DFT results

Calculations on rhombohedral In5Al2As4P3 [R3m] (+6.75% shear deformation between [1-100] and [0001]) with HSE06 yield a theoretical minimum vertical band gap of 0.979 eV, a strain energy per atom of 11.74 meV per atom and a shear stress τ of 2.201 GPa.
With HSE06, we obtain for trigonal Cd2PbSTe2 [P3m1] a theoretical minimum vertical band gap of 1.054 eV.
With PBEsol+D3, we obtain for trigonal Ba2Zn2O2SeTe [P3m1] a theoretical minimum vertical band gap of 0.730 eV.
With HISS, we obtain for Pb3Sn2Se4Te [R3m] (+4.5% shear strain between [0001] and [1-100]) a theoretical minimum vertical band gap of 0.580 eV.
Calculations on monoclinic LiVSe3 [Cm] with HSE06 yield a theoretical minimum vertical band gap of 1.665 eV.
Calculations on rhombohedral AlBP2 [R3m] (uniaxially strained by -1% along [0001]) with HSE06 yield a theoretical minimum vertical band gap of 2.378 eV.
Calculations on Cd4SSe2Te [R3m] (+1% biaxial strain in the (10-10) plane) with HSE06 yield a theoretical minimum vertical band gap of 0.716 eV, a strain energy per atom of 1.341 meV per atom and an average in-plane normal stress (+ tensile, − compressive) of 0.726 GPa.
With evGW0@r2SCAN, we obtain for BaSrSn2Se4 [P2/m] a theoretical minimum vertical band gap of 1.642 eV.
With HSE06, we obtain for CaIrO3-type magnesium metasilicate (uniaxially strained by -1% along [010]) a theoretical minimum vertical band gap of 7.119 eV. Experimentally, unstrained MgSiO3 (enstatite, Pbca) has a band gap of 8.8 eV (300 K, normal-incidence specular reflectance).
Calculations on SnSe2 [Fdd2] with r2SCAN yield a theoretical minimum vertical band gap of 1.934 eV. Experimentally, SnSe2 (CdI2 type, P-3m1) has a smallest direct gap of 1.62 eV (single crystal, 300 K, forbidden direct transitions, optical absorption edge).
Calculations on Ga4C3 [R-3m] with HSE06 yield a theoretical minimum vertical band gap of 2.131 eV and a directional harmonic mean hole mass ⟨1/m_h*⟩⁻¹ of 0.379 mₑ.
With HSE12, we obtain for rhombohedral LuCaPO [R-3m] a theoretical minimum vertical band gap of 3.050 eV.